First-principles data

| compound | system | method | remark | Ga 1s binding energy shift in the initial-state approximation, relative to the Ga mean in the pristine film [eV] | initial-state contribution to the Ga 1s binding energy shift, referenced to the same atom with no defect present [eV] |
|---|---|---|---|---|---|
| amorphous InGaZnO4 of low density (5.24 g/cm³) | Ga atom (bonded to 4 O; 3.26 Å from the defect) at an O vacancy holding one H (charge +1; as H on metal; the missing O was bonded to 2 In and 1 Ga; nearest metals Ga at 1.8 Å, In at 2.3 Å, In at 2.4 Å, Ga at 3.3 Å and In at 3.4 Å) | DFT-r2SCAN | not checked against measurements; a learned potential made the glass; without the cell's charged background, about 0.2 eV higher per unit of positive charge; with the core hole its sign may differ | 0.07 | 0.16 |